Computed values

Crystal; Symmetry; Functional; Theoretical band gap [eV]; expt.
monoclinic Nb₆P₂N; #12; DFT (r2SCAN); 0.0; -
orthorhombic Ta₂Ni; #69; DFT (r2SCAN); 0.0; Ta2Ni (C16, I4/mcm): band gap = 0 eV (a metal, no gap)
trigonal Ba₃PbSn₂O₉; #164; DFT (r2SCAN); 0.4; -
hexagonal Cs₃Nb₂Br₉; #194; hybrid DFT (HSE06); 1.2; -